DFT results

Task: estimate the GGA-PBEsol result for diffusion of the interstitial H along the Σ3 (111)[1-10] symmetric tilt grain boundary in CsCl-type IrAl (remark: not checked against measurements).
Answer: ΔE$_{seg}$ (reference: same defect in bulk IrAl, negative = segregation favored) -1.52 eV